formula, space group, functional, result
calcium gallium germanide (CaGaGe), #44, r²SCAN, occupation n_4s per Ga atom 1.2; centroid of the occupied Ga 4s PDOS (EF = 0) -7.55 eV; occupation n_4p per Ga atom 2.5; centroid of the occupied Ga 4p PDOS (EF = 0) -3.85 eV; occupation n_4s per Ge atom 1.3; centroid of the occupied Ge 4s PDOS (EF = 0) -9.45 eV
gold hafnium nitride (AuHfN), #139, r²SCAN, imaginary part of the dielectric constant due to interband transitions at 3 eV 9.9; imaginary part of the dielectric constant due to interband transitions at 5 eV 6.0
barium gallium oxide (BaGa2O4), #40, r²SCAN, elastic shear modulus 35.7 GPa; modulus of elasticity in tension 93.6 GPa; Poisson's ratio σ 0.31; calculated density 5.12 g/cm³; modulus of hydrostatic compression 80.9 GPa; AU 0.23
hafnium iridium germanide (Hf2IrGe), #11, r²SCAN, density of states at the Fermi level with spin-orbit coupling 0.63 per eV per atom